Task: estimate the r2SCAN+rVV10 result for the reaction Si-O + H2 → Si-H + H-O of one molecule with one Si-O bond in MgSiO3 in the amorphous state (in the product, attacked Si[4O] on a representative 1.68 Å bond, leaving O[2Si, 1Mg] at 90° and 154° to the bond) (remark: a learned potential made the glass; other bonds change too).
Answer: leaving-group distance d(Si–O_lg) at the attacked Si 2.64 Å, distance of the molecule's attacking hydrogen atom from the attacked silicon atom 1.47 Å, internuclear distance r between the attacking and transferred H atoms of the molecule 2.42 Å and O(leaving)–H(transferred) distance 0.98 Å